First-principles data

## MoNb2Te4 [I4/mmm]
r2SCAN+rVV10 results
E_form: -0.2 eV/atom

## Au2GaSi2 [P6_3/mmc]
r²SCAN results
E_form: 0.1 eV/atom

## CoGaSb2 [P2_1]
r2SCAN+rVV10 results
E_form: -0.1 eV/atom

## Ge3SiTe5 [Pc]
r2SCAN+rVV10 results
E_form: 0.0 eV/atom

## CrO6V2 [P4_2/mnm]
r2SCAN+U results
E_form: -2.4 eV/atom

## Br3Mo [P-62m]
r2SCAN+rVV10 results
E_form: -0.8 eV/atom
expt.: Br3Mo (phase not stated): formation enthalpy -284 kJ/mol (298 K)

## Mn2Sc2Se5 [C2/m]
r2SCAN+rVV10 results
E_form: -1.5 eV/atom

## NaNbO6Rh2 [P1]
r²SCAN results
E_form: -1.8 eV/atom

## Ag2AlInO4 [Pbcn]
r²SCAN results
E_form: -1.7 eV/atom

## Ca3Co3Fe2O12 [Pm]
r2SCAN+U results
E_form: -1.8 eV/atom

## N2Nb [C2/m]
r²SCAN results
E_form: -0.9 eV/atom

## AuCo3 [Pbcm]
r²SCAN results
E_form: 0.0 eV/atom